{"formula": "N replacing O, with added F, close to the interface of the a-SiO₂/a-InGaZnO₄ heterostructure, model no. 2", "case": "in the amorphous InGaZnO₄, 3.5 Å away from interface 1", "xc": "DFT-r2SCAN", "remark": "one site in one model; includes a wider rearrangement of the stack; an unsure charge correction; not checked against measurements", "passivation reaction energy (negative if exothermic) exchanging atoms with F2 molecules (Fermi level at mid-gap of amorphous InGaZnO4) [eV]": -4.49, "passivation reaction energy (negative if exothermic) from HF, releasing 1/2 H2 (Fermi level at mid-gap of amorphous InGaZnO4) [eV]": -1.68}
{"formula": "Al on Ga's site with added F near the interface of amorphous Al2O3 on amorphous InGaZnO4", "case": "6.3 Å into the amorphous InGaZnO4 from interface 1", "xc": "DFT-HSE06", "remark": "one site in one model; not checked against measurements", "passivation reaction energy (negative if exothermic) exchanging atoms with F2 molecules (Fermi level at mid-gap of amorphous InGaZnO4) [eV]": -1.05, "passivation reaction energy (negative if exothermic) from HF, releasing 1/2 H2 (Fermi level at mid-gap of amorphous InGaZnO4) [eV]": 1.86}